{"compound": "Ba2AgInO4", "space_group": "P4/mmm, No. 123", "method": "DFT (PBE)", "electron effective mass m* [m_e]": 0.26}
{"compound": "GaBO2S", "space_group": "Ima2", "method": "AM05", "electron effective mass m* [m_e]": 0.36}
{"compound": "α-zinc orthovanadate", "system": "+2.4% (100) biaxial strain, out-of-plane dimension fixed", "method": "DFT (PBE)", "remark": "doubtful", "electron effective mass m* [m_e]": 3.39}
{"compound": "Pt2SSe3", "system": "two-dimensional structure", "method": "r2SCAN+rVV10", "remark": "doubtful", "electron effective mass m* [m_e]": 0.38}
{"compound": "Sc2MnGeTe5", "space_group": "P3m1", "method": "r2SCAN meta-GGA", "electron effective mass m* [m_e]": 0.56}
{"compound": "Al2B3N5", "space_group": "R3m, No. 160", "method": "DFT (PBE)", "electron effective mass m* [m_e]": 0.45}
{"compound": "CuGaCl4", "space_group": "Cmmm, No. 65", "system": "under an applied pressure of 4 GPa", "method": "DFT (PBEsol)", "remark": "doubtful", "electron effective mass m* [m_e]": 0.48}
{"compound": "2H-silver indium oxide", "method": "DFT-LDA", "remark": "doubtful: the differences between the cells may be largely numerical noise or rounding", "electron effective mass m* [m_e]": 0.30}
{"compound": "BaPbZr2O6", "space_group": "Pmm2, No. 25", "system": "uniaxial strain ε = -0.8% along [001]", "method": "DFT (PBE)", "electron effective mass m* [m_e]": 0.69}
{"compound": "In5GaAs2P4", "space_group": "P1, No. 1", "system": "uniaxial strain ε = -3% along [010]", "method": "PBE+D3", "electron effective mass m* [m_e]": 0.04}
{"compound": "MgSn5O6", "space_group": "Cm, No. 8", "method": "PBE+D3(BJ)", "electron effective mass m* [m_e]": 0.31}
{"compound": "arsenic tritelluride", "system": "two-dimensional structure", "method": "WC", "electron effective mass m* [m_e]": 0.11}
{"compound": "CsAlSiO4", "space_group": "P63, No. 173", "method": "r2SCAN meta-GGA", "electron effective mass m* [m_e]": 0.44}
{"compound": "CdZn3S2Te2", "space_group": "Cmm2, No. 35", "system": "uniaxial strain ε = +1% along [001]", "method": "DFT (PBEsol)", "electron effective mass m* [m_e]": 0.10}
{"compound": "chalcopyrite CuBS2", "system": "+1.2% (001) biaxial strain", "method": "DFT-LDA", "electron effective mass m* [m_e]": 0.43}
{"compound": "MgY2S4", "space_group": "P-6m2, No. 187", "method": "DFT (PBE)", "electron effective mass m* [m_e]": 0.77}
{"compound": "monoclinic zirconium dioxide", "system": "uniaxial strain ε = +1.5% along [010]", "method": "r2SCAN meta-GGA", "electron effective mass m* [m_e]": 1.29}
{"compound": "MgTiGeO5", "space_group": "Amm2, No. 38", "system": "+1.2% (010) biaxial strain", "method": "r2SCAN+rVV10", "electron effective mass m* [m_e]": 1.08}
{"compound": "Y2BiSbO7", "space_group": "Imma, No. 74", "method": "DFT (PBE)", "remark": "doubtful", "electron effective mass m* [m_e]": 0.67}
{"compound": "Mo4S5Se3", "space_group": "Cm, No. 8", "system": "-3.6% (100) biaxial strain, out-of-plane dimension fixed", "method": "GFN1-xTB (tight binding)", "remark": "doubtful: it relaxed to a cell whose proportions differ from the given one's by over 8%", "electron effective mass m* [m_e]": 0.84}
{"compound": "HfTi3O8", "space_group": "Cmmm, No. 65", "system": "+4.5% (010) biaxial strain, out-of-plane dimension fixed", "method": "DFT (PBE)", "remark": "doubtful", "electron effective mass m* [m_e]": 1.21}
{"compound": "NaLaHf2O6", "space_group": "P4/mmm", "method": "DFT (PBEsol)", "remark": "doubtful", "electron effective mass m* [m_e]": 1.07}
{"compound": "K2NaScF6", "space_group": "P4/mmm, No. 123", "system": "+0.8% (110) biaxial strain", "method": "DFT (PBE)", "remark": "doubtful", "electron effective mass m* [m_e]": 4.61}
{"compound": "BaB2C6", "space_group": "Amm2, No. 38", "method": "r2SCAN meta-GGA", "electron effective mass m* [m_e]": 0.62}